transition-state theory on optB88-vdW//r2SCAN+rVV10 (no better than guessing on published processes) gives the initial uptake of tricarbonyl(2,3-dimethylbutadiene)ruthenium after the inhibitor bis(dimethylamino)dimethylsilane (100 Pa; a layer with a one-molecule gap in each cell wherever it stays, which leaves SiOCH with none) on bare Ru(0001) versus methylated amorphous SiO2 (a model of SiOCH), with 2.8 Si-CH3 and 1.4 OH per nm² (under 10 Pa of precursor) (remark: r2SCAN+rVV10 missed its lab check on sticking probabilities; first steps on ideal surfaces, not a film's selectivity; one patch of a glass that a learned potential made; the slab may have a lower form; this approach missed its lab check on selectivity; uptake on Ru(0001) may be too high; uptake on SiOCH may be too low) an orders of magnitude by which uptake on Ru(0001) is faster than on SiOCH at 150 °C of 10.5.